DFT results

Within detailed balance with unit sticking on rev-vdW-DF2, SiF3N(CH3)2 on Si-terminated C54-TiSi2(111) (remark: this method missed its lab check on binding energies) is found to have a base-10 logarithm of the desorption rate constant in s⁻¹ at 200 °C of 12.1, a base-10 logarithm of the desorption rate constant in s⁻¹ at 300 °C of 12.9 and a base-10 logarithm of the desorption rate constant in s⁻¹ at 400 °C of 13.4. MoOCl adsorbed on Si-terminated t-MoSi2(112) was studied in detailed balance with unit sticking on rev-vdW-DF2 (remark: this method missed its lab check on binding energies), where its base-10 logarithm of the desorption rate constant in s⁻¹ at 200 °C equals -41.2, its base-10 logarithm of the desorption rate constant in s⁻¹ at 300 °C equals -30.8 and its base-10 logarithm of the desorption rate constant in s⁻¹ at 400 °C equals -23.5. Rh(EtCp)(CO)2 adsorbed on Rh(111) was studied in detailed balance with unit sticking on optB88-vdW//rev-vdW-DF2 (remark: the same calculation in rev-vdW-DF2 missed its lab check on binding energies), where its base-10 logarithm of the desorption rate constant in s⁻¹ at 200 °C equals -17.1, its base-10 logarithm of the desorption rate constant in s⁻¹ at 300 °C equals -10.9 and its base-10 logarithm of the desorption rate constant in s⁻¹ at 400 °C equals -6.6. Within detailed balance with unit sticking on r2SCAN+rVV10//rev-vdW-DF2, atomic F adsorbed on Mo(110) (remark: the same calculation in rev-vdW-DF2 missed its lab check on binding energies) is found to have a base-10 logarithm of the desorption rate constant in s⁻¹ at 200 °C of -39.7, a base-10 logarithm of the desorption rate constant in s⁻¹ at 300 °C of -30.3 and a base-10 logarithm of the desorption rate constant in s⁻¹ at 400 °C of -23.6. Within detailed balance with unit sticking on r2SCAN+rVV10//rev-vdW-DF2, cyclo[CH(CH2CH3)CH2CH2CH2CH2CH2](ads) on Ru(10-11) (remark: the same calculation in rev-vdW-DF2 missed its lab check on binding energies) is found to have a base-10 logarithm of the desorption rate constant in s⁻¹ at 200 °C of 3.8, a base-10 logarithm of the desorption rate constant in s⁻¹ at 300 °C of 6.0 and a base-10 logarithm of the desorption rate constant in s⁻¹ at 400 °C of 7.6. CH3C(CH3)NCCH* on Co/Si-terminated CoSi(100) was studied in detailed balance with unit sticking on r2SCAN+rVV10//rev-vdW-DF2 (remark: the same calculation in rev-vdW-DF2 missed its lab check on binding energies; the slab's lower magnetic state isn't used), where its base-10 logarithm of the desorption rate constant in s⁻¹ at 200 °C equals -9.8, its base-10 logarithm of the desorption rate constant in s⁻¹ at 300 °C equals -4.7 and its base-10 logarithm of the desorption rate constant in s⁻¹ at 400 °C equals -1.1. CH3OH* on Al/Co-terminated CoAl(110) was studied in detailed balance with unit sticking on optB88-vdW//rev-vdW-DF2 (remark: the same calculation in rev-vdW-DF2 missed its lab check on binding energies), where its base-10 logarithm of the desorption rate constant in s⁻¹ at 200 °C equals 9.4, its base-10 logarithm of the desorption rate constant in s⁻¹ at 300 °C equals 10.5 and its base-10 logarithm of the desorption rate constant in s⁻¹ at 400 °C equals 11.1. the Ir(111) surface with adsorbed Ir(acac)(CO)2 (acac: acetylacetonate) was studied in detailed balance with unit sticking on r2SCAN+rVV10//rev-vdW-DF2 (remark: the same calculation in rev-vdW-DF2 missed its lab check on binding energies), where its base-10 logarithm of the desorption rate constant in s⁻¹ at 200 °C equals -19.0, its base-10 logarithm of the desorption rate constant in s⁻¹ at 300 °C equals -12.5 and its base-10 logarithm of the desorption rate constant in s⁻¹ at 400 °C equals -7.9. Within detailed balance with unit sticking on rev-vdW-DF2, Al(C2H5)I2* on Al-terminated Al3Ti(110) (remark: this method missed its lab check on binding energies) is found to have a base-10 logarithm of the desorption rate constant in s⁻¹ at 200 °C of -3.4, a base-10 logarithm of the desorption rate constant in s⁻¹ at 300 °C of 0.3 and a base-10 logarithm of the desorption rate constant in s⁻¹ at 400 °C of 2.8. Within detailed balance with unit sticking on r2SCAN+rVV10//rev-vdW-DF2, O2 on Ru/Si-terminated RuSi(110) (CsCl prototype) (remark: the same calculation in rev-vdW-DF2 missed its lab check on binding energies) is found to have a base-10 logarithm of the desorption rate constant in s⁻¹ at 200 °C of 0.6, a base-10 logarithm of the desorption rate constant in s⁻¹ at 300 °C of 3.3 and a base-10 logarithm of the desorption rate constant in s⁻¹ at 400 °C of 5.3. Within detailed balance with unit sticking on optB88-vdW//rev-vdW-DF2, AlH3(N(CH3)3)/NiAl(110) (Al/Ni termination) (remark: the same calculation in rev-vdW-DF2 missed its lab check on binding energies) is found to have a base-10 logarithm of the desorption rate constant in s⁻¹ at 200 °C of -1.7, a base-10 logarithm of the desorption rate constant in s⁻¹ at 300 °C of 1.6 and a base-10 logarithm of the desorption rate constant in s⁻¹ at 400 °C of 3.8. CH3C(CH2)NH2 adsorbed on Si-terminated NiSi2(111) was studied in detailed balance with unit sticking on r2SCAN+rVV10//rev-vdW-DF2 (remark: the same calculation in rev-vdW-DF2 missed its lab check on binding energies), where its base-10 logarithm of the desorption rate constant in s⁻¹ at 200 °C equals 3.7, its base-10 logarithm of the desorption rate constant in s⁻¹ at 300 °C equals 6.0 and its base-10 logarithm of the desorption rate constant in s⁻¹ at 400 °C equals 7.6. Cu(Me-amd) adsorbed on Al-terminated θ-CuAl2(001) (Me-amd: N,N'-dimethylacetamidinate) was studied in detailed balance with unit sticking on optB88-vdW//rev-vdW-DF2 (remark: the same calculation in rev-vdW-DF2 missed its lab check on binding energies; some starts fell apart, so it may be short-lived), where its base-10 logarithm of the desorption rate constant in s⁻¹ at 200 °C equals -27.0, its base-10 logarithm of the desorption rate constant in s⁻¹ at 300 °C equals -19.0 and its base-10 logarithm of the desorption rate constant in s⁻¹ at 400 °C equals -13.3. HCHO adsorbed on W(110) was studied in detailed balance with unit sticking on r2SCAN+rVV10//rev-vdW-DF2 (remark: the same calculation in rev-vdW-DF2 missed its lab check on binding energies), where its base-10 logarithm of the desorption rate constant in s⁻¹ at 200 °C equals -12.6, its base-10 logarithm of the desorption rate constant in s⁻¹ at 300 °C equals -7.4 and its base-10 logarithm of the desorption rate constant in s⁻¹ at 400 °C equals -3.8.